Crystal	System	Method	Remark	Quadrupole coupling C_Q of ¹⁷O [MHz]	Field-gradient asymmetry η
a-InGaZnO (In:Ga:Zn = 2:3:1)	O atom (bonded to 2 In and 1 Ga; 2.69 Å from the defect) at interstitial H (charge -1; as a hydroxyl; nearest metals Ga at 2.4 Å, Ga at 2.5 Å, In at 2.6 Å, Ga at 2.7 Å and In at 2.9 Å)	r2SCAN meta-GGA	such values missed their lab check; a learned potential made the glass; it may ionize in a larger cell; metals trap two of the electrons, and in HSE06 such forms are almost never as stable as charge +1	5.33	0.59